Calculated properties

Crystal; Symmetry; Case; Method; Result
NaCuSnTe2 (sodium copper tin telluride); Pnma; (101)-oriented surface; r2SCAN+rVV10; VBM depth below vacuum 3.78 eV
YAgTe2 (yttrium silver telluride); P-421m; -; HSE06; "calculated Eg (direct) 1.48 eV; calculated band gap including spin-orbit coupling 1.39 eV"
IrBi2 intermetallic; P21/c; (100)-oriented surface; r2SCAN; surface energy γ 0.84 J/m2
Hg3 S2 Se4 Zn3; I-42d; (110)-oriented surface; r2SCAN; VBM depth below vacuum 5.81 eV